{"compound": "W56Si5N39 glass", "method": "r2SCAN", "remark": "a learned potential made the glass; not converged", "thermopower at 300 K [uV/K]": -1.6}
{"compound": "Mo79W21 glass", "method": "r2SCAN", "remark": "a learned potential made the glass; some cells are partly ordered; not converged", "thermopower at 300 K [uV/K]": 1.6}
{"compound": "Ni68Ta5Si27 glass", "method": "r2SCAN", "remark": "a learned potential made the glass; not converged", "thermopower at 300 K [uV/K]": 3.6}
{"compound": "amorphous Ca68Zr20B7P5", "method": "r2SCAN", "remark": "a learned potential made the glass; the alloy has partly unmixed; not converged", "thermopower at 300 K [uV/K]": 0.3}
{"compound": "amorphous Mo38Si31W18Ni13", "method": "r2SCAN", "remark": "a learned potential made the glass; not converged", "thermopower at 300 K [uV/K]": -1.1}
{"compound": "Ni66Si27P7 glass", "method": "r2SCAN", "remark": "a learned potential made the glass; some cells are partly ordered; not converged", "thermopower at 300 K [uV/K]": -1.1}
{"compound": "Zr39Cu33Ti28 glass", "method": "r2SCAN", "remark": "a learned potential made the glass; some cells are partly ordered; not converged", "thermopower at 300 K [uV/K]": 1.7}
{"compound": "Zr56Ir14Si5P25 glass", "method": "r2SCAN", "remark": "a learned potential made the glass; not converged", "thermopower at 300 K [uV/K]": -0.4}
{"compound": "Mo74Si26 glass", "method": "r2SCAN", "remark": "a learned potential made the glass; not converged", "thermopower at 300 K [uV/K]": -1.5}
{"compound": "Ca70Ti30 glass", "method": "r2SCAN", "remark": "a learned potential made the glass; the alloy has partly unmixed; not converged", "thermopower at 300 K [uV/K]": 1.5}
{"compound": "W68Al14Zr6B12 glass", "method": "r2SCAN", "remark": "a learned potential made the glass; not converged", "thermopower at 300 K [uV/K]": 0.1}
{"compound": "Ni54Ti27Hf19 glass", "method": "r2SCAN", "remark": "a learned potential made the glass; not converged", "thermopower at 300 K [uV/K]": 3.8}